formula; symmetry; system; method; result
trigonal CeCs2Br6; P-3m1, No. 164; -; SG4; "shear modulus (Hill average) 3.99 GPa; Young's modulus (Hill average) 10.29 GPa; elastic constant C11 19.05 GPa; elastic constant C12 6.17 GPa; elastic constant C13 3.31 GPa"
tetragonal ZnRu3Hf4; P4/mmm, No. 123; same cell size and shape as Hf4Fe3Zn; SevenNet-l3i5 (machine-learned potential); "shear modulus (Hill average) 47.64 GPa; Young's modulus (Hill average) 133.2 GPa; elastic constant C11 280.0 GPa; elastic constant C12 193.6 GPa; elastic constant C13 190.8 GPa; elastic constant C33 260.1 GPa"
monoclinic PtSn3SSe7; Cm, No. 8; -; rVV10; "shear modulus (Hill average) 19.37 GPa; Young's modulus (Hill average) 49.72 GPa; Poisson's ratio (Hill average) 0.283"
Sr2Cu2ZrSe5; C2/m; -; SevenNet-l3i5 (machine-learned potential); "shear modulus (Hill average) 20.13 GPa; Young's modulus (Hill average) 52.86 GPa; Poisson's ratio (Hill average) 0.313; longitudinal speed of sound in a polycrystal 3.673 km/s; transverse speed of sound in a polycrystal 1.917 km/s; elastic Debye temperature 221.7 K"
monoclinic Ni8Co3; C2/m, No. 12; -; SevenNet-l3i5 (machine-learned potential); "shear modulus (Hill average) 100.4 GPa; Young's modulus (Hill average) 262.7 GPa; Poisson's ratio (Hill average) 0.308; longitudinal speed of sound in a polycrystal 6.333 km/s; transverse speed of sound in a polycrystal 3.335 km/s; elastic Debye temperature 502.1 K"
K2AlInSb2; Cm; -; DFT (r2SCAN); "shear modulus (Hill average) 9.66 GPa; Young's modulus (Hill average) 25.51 GPa; Poisson's ratio (Hill average) 0.321; longitudinal speed of sound in a polycrystal 3.147 km/s; transverse speed of sound in a polycrystal 1.615 km/s"
monoclinic Al2F3; C2/m, No. 12; -; PET-MAD-S 1.6 (machine-learned potential); "shear modulus (Hill average) 20.81 GPa; Young's modulus (Hill average) 53.37 GPa; Poisson's ratio (Hill average) 0.283; longitudinal speed of sound in a polycrystal 5.719 km/s; transverse speed of sound in a polycrystal 3.147 km/s; elastic Debye temperature 401.9 K"
cubic Al2NiRh; Fm-3m, No. 225; -; MACE-MPA-0 (machine-learned potential); "shear modulus (Hill average) 63.30 GPa; Young's modulus (Hill average) 170.0 GPa; elastic constant C11 220.3 GPa; elastic constant C12 161.0 GPa; elastic constant C44 104.5 GPa; Poisson's ratio (Hill average) 0.343"
orthorhombic Ni6Mn5Si; Immm, No. 71; -; MACE-MPA-0 (machine-learned potential); "shear modulus (Hill average) 47.44 GPa; Young's modulus (Hill average) 128.5 GPa; Poisson's ratio (Hill average) 0.355; longitudinal speed of sound in a polycrystal 5.339 km/s; transverse speed of sound in a polycrystal 2.534 km/s; elastic Debye temperature 368.0 K"
cubic TiMg6S8; Fm-3m, No. 225; -; SevenNet-l3i5 (machine-learned potential); "shear modulus (Hill average) 33.42 GPa; Young's modulus (Hill average) 85.05 GPa; elastic constant C11 102.3 GPa; elastic constant C12 42.22 GPa; elastic constant C44 35.87 GPa; Poisson's ratio (Hill average) 0.272"
monoclinic BiYNa2Te4; P2/m, No. 10; -; DFT (r2SCAN); "shear modulus (Hill average) 19.22 GPa; Young's modulus (Hill average) 47.84 GPa; Poisson's ratio (Hill average) 0.244; longitudinal speed of sound in a polycrystal 3.224 km/s; transverse speed of sound in a polycrystal 1.875 km/s"
trigonal AlZnNi4Zr2; P-3m1, No. 164; -; SevenNet-0 (machine-learned potential); "shear modulus (Hill average) 35.96 GPa; Young's modulus (Hill average) 100.0 GPa; elastic constant C11 194.8 GPa; elastic constant C12 131.1 GPa; elastic constant C13 122.2 GPa; elastic constant C33 231.8 GPa"